r²SCAN gives Ba3BN3 [P4/mmm] a calculated band-gap energy of 0.80 eV.

PBE+U predicts that VNiLiO<sub>4</sub> [Imma, No. 74] has a magnetic moment per atom of 0.00 μ_B/atom.

the RPA on formation and cohesion (on PBEsol's orbitals) gives PtZr [Pnma, No. 62] (remark: from hcp Zr) a RPA formation energy of -1.12 eV/atom. When PtZr (Cmcm) is measured, the formation enthalpy is -190 kJ/mol.

the learned potential PET-OMATPES, at its own relaxed structure and not DFT's gives Fe<sub>5</sub>Ca<sub>3</sub>O<sub>12</sub> [Pm, No. 6] a MLIP-relaxed volume of 10.45 Å³/atom, a formation energy ΔE<sub>f</sub> with structures relaxed and evaluated by a machine-learned interatomic potential of -2.030 eV/atom and a formation energy with respect to competing phases, with relaxations and energies from the same ML interatomic potential of 39 meV/atom.